With optB88-vdW, we obtain for the (001) surface plane of WMo6 (I4/mmm) (thickness t = 11.0 Å) a density of states N(E) averaged over approximately E_F ± 0.2 eV of 0.923 states/eV per atom.